Calculated properties

Q: What does DFT (r2SCAN) give for Mn on Al's site in GaAl7N8 (Cm) (an ordered alloy, on the 4b site with 4 N neighbours at a mean 1.89 Å)?
A: The m_loc(Mn), q = 0, PAW-sphere projection is 3.59 μB and the m_loc(Mn), q = -1, PAW-sphere projection is 4.28 μB.